DFT results

Ti-Mn compound Ti4Mn (I4/m), using the Ti4Mo cell parameters by HSE03 -> density of states within about 0.2 eV of the Fermi level 1.149 states/eV per atom
CdSe (Fm-3m), +2% biaxial strain in the (001) plane, other dimensions held by AM05 -> density of states within about 0.2 eV of the Fermi level 0.315 states/eV per atom, mean Fermi velocity 3.969 10⁵ m/s